First-principles data

PET-OMat-S (machine-learned potential) predicts that the V_Mo⁰ defect in MoNbS4 in P-3m1 (36-atom supercell, elemental reference states) (remark: doubtful: it includes the strain energy of another functional's geometry) has a ΔE_f of 6.03 eV. PBEsol predicts that the V_Rb⁰ defect (site 1 of 2) in 6H-rubidium magnesium fluoride (30-atom supercell, elemental reference states) has a ΔE_f of 6.59 eV. SevenNet-0 (machine-learned potential) gives the V_O⁰ defect (site 7 of 8) in HfO8TiZr2 in Cm (36-atom supercell, elemental reference states) a ΔE_f of 5.37 eV. PET-OMat-S (machine-learned potential) gives the V_Ni⁰ defect (16-fold site) in C15b Ni5Zr (24-atom cell, Zr-rich growth conditions) a ΔE_f of 1.16 eV. r²SCAN+rVV10 gives the V_Ge⁰ defect (next to 3 Co and 6 Ti) in Co3Ge2SiTi3 in P3 (27-atom supercell, elemental reference states) a ΔE_f of 3.23 eV. optB88-vdW predicts that the V_Se⁰ defect (site 4 of 4) in MoSe4Te4W3 in P3m1 (36-atom supercell, elemental reference states) (remark: doubtful: it includes the strain energy of another functional's geometry) has a ΔE_f of 3.40 eV. PET-OMat-S (machine-learned potential) gives the V_Te⁰ defect (site 6 of 6) in CdHgTe2 in Cm (36-atom supercell, elemental reference states) a ΔE_f of 1.37 eV. SCAN gives a neutral As vacancy (site 2 of 7) in In6AlAs7 in P1 (28-atom cell, from the pure elements) (remark: doubtful: it includes the strain energy of another functional's geometry) a ΔE_f of 2.59 eV.